Computed values

At the hybrid DFT (HSE06) level, a substitutional Ru impurity at the Hf site in monoclinic HfO₂ (charge +1, spin 3/2, about C1 symmetry, nucleus: O with 1 Ru at 2.06 Å and 3 Hf at 2.18 to 2.31 Å, 2.06 Å from the atom with the most spin) shows a site-projected net spin of p character (PAW sphere) of 0.053 electrons.